First-principles data

| Formula | Symmetry | System | Method | Remark | Vacuum work function [eV] |
|---|---|---|---|---|---|
| ScSnO2 (11-20) | R-3m | d_slab = 4.8 Å | HSE06 hybrid DFT | doubtful | 4.0 |
| IrCo4Ni3 (11-20) | P3m1 | d_slab = 5.1 Å | BLYP | - | 4.1 |